DFT results

We ran optB88-vdW on Sn substituting for Si in MgLaPdSi2 (I-4m2) (1 in 10) and found that its DOS within ~0.4 eV of EF is 0.257 states/eV per atom.
We ran r²SCAN on Hf2Pd3Ag (P4mm) and found that its DOS within ~0.4 eV of EF is 0.371 states/eV per atom.
We ran HSE06 on As_Te in monoclinic Y₄GeBi₂Te (P2/m) (1 in every 4 substituted) and found that its DOS within ~0.4 eV of EF is 0.161 states/eV per atom.
We ran LAK on TaSi (Pnma) and found that its DOS within ~0.4 eV of EF is 0.454 states/eV per atom.
When Cu2ZnGaTe4 (I-42m) is calculated with r2SCAN+rVV10, the DOS within ~0.4 eV of EF is 0.423 states/eV per atom.
When orthorhombic Pt₄ZnIn₂Ga (Fmm2) is calculated with optPBE-vdW, the DOS within ~0.4 eV of EF is 0.422 states/eV per atom.
When cubic CuSbTe (P2₁3) is calculated with r²SCAN, the DOS within ~0.4 eV of EF is 0.499 states/eV per atom.
We ran rev-vdW-DF2 on rhombohedral Sr₂MgZn (R3m) and found that its DOS within ~0.4 eV of EF is 0.906 states/eV per atom.
We ran HSEsol on Mn substituting for Ti in TiCuAl5 (R3m) (1 in 4) and found that its DOS within ~0.4 eV of EF is 0.393 states/eV per atom, its total magnetic moment per cell is 0.010 Bohr magnetons and its maximum spin magnetic moment on a single atom is 4.048 Bohr magnetons.
When Sb_Ge in orthorhombic Fe₂Co₅Ge (Pbam) (1 in every 4 substituted) is calculated with LDA, the DOS within ~0.4 eV of EF is 1.037 states/eV per atom, the spin polarization near EF is -36.28 %, the total magnetic moment per cell is 45.96 Bohr magnetons and the maximum spin magnetic moment on a single atom is 2.622 Bohr magnetons.
We ran optB88-vdW on Ge substituting for C (site 7 of 7) in TaSi6C7 (R3m) (14.3% Ge) and found that its DOS within ~0.4 eV of EF is 0.213 states/eV per atom.
We ran r²SCAN on Sb substituting for P (4-fold site) in ThCo2P2 (P4/nmm) (1 in 12) and found that its DOS within ~0.4 eV of EF is 0.357 states/eV per atom, its spin polarization near EF is 5.12 %, its total magnetic moment per cell is 4.169 Bohr magnetons and its maximum spin magnetic moment on a single atom is 0.977 Bohr magnetons.
We ran HSE06 on neutral Pdᵢ in cubic Pd₃Bi₂S₂ (I2₁3) (simulation box of 28 atoms) and found that its DOS within ~0.4 eV of EF is 0.214 states/eV per atom.
We ran HSE06 on Mn substituting for Sc in Sc2Ru3Ni (R-3m) (1 in 8) and found that its DOS within ~0.4 eV of EF is 0.426 states/eV per atom, its spin polarization near EF is 1.55 %, its total magnetic moment per cell is 4.941 Bohr magnetons and its maximum spin magnetic moment on a single atom is 4.495 Bohr magnetons.
We ran PBEsol on a 2D sheet of Y₂GeCl₂ and found that its DOS within ~0.4 eV of EF is 0.200 states/eV per atom.
We ran PBEsol on neutral V_Ag in trigonal Sr₃Ag₂Zn₂P₄ (P3̄m1) (simulation box of 33 atoms) and found that its DOS within ~0.4 eV of EF is 0.099 states/eV per atom.
When O substituting for C in TiTaC2 (I41/amd) (1 in 16) is calculated with optB88-vdW, the DOS within ~0.4 eV of EF is 0.286 states/eV per atom.
We ran r²SCAN on orthorhombic Ba₂Zn₄Ga₃Ge (C222) and found that its DOS within ~0.4 eV of EF is 0.427 states/eV per atom.
When tetragonal TaNi₄P₂ (P4₂/mnm) is calculated with r2SCAN+rVV10, the DOS within ~0.4 eV of EF is 0.615 states/eV per atom.
We ran HSE06 on Tl substituting for Al (4-fold site) in Sr2Ag4ZnAl3 (P-4m2) (1 in 12) and found that its DOS within ~0.4 eV of EF is 0.456 states/eV per atom.
We ran BLYP on monoclinic BaHg₂AlGe (C2) and found that its DOS within ~0.4 eV of EF is 0.307 states/eV per atom.
When Nb6Mn5Ru (Immm) is calculated with r²SCAN, the DOS within ~0.4 eV of EF is 0.430 states/eV per atom, the isotropic shear modulus μ (Hill approximation) is 103.9 GPa, the E_Hill is 271.8 GPa, the ν (Hill average) is 0.307, the polycrystalline longitudinal elastic wave velocity vl is 6.477 km s⁻¹ and the transverse wave speed cT in a polycrystalline solid is 3.415 km s⁻¹.
We ran r2SCAN+SOC on monoclinic CrMo₂C₂ (C2/m) and found that its DOS within ~0.4 eV of EF is 0.524 states/eV per atom, its maximum spin magnetic moment on a single atom is 2.309 Bohr magnetons and its magnitude of the largest atomic orbital magnetic moment is 0.002 Bohr magnetons.
When rhombohedral Ti₂InN (R3m) is calculated with HSE06, the DOS within ~0.4 eV of EF is 0.390 states/eV per atom.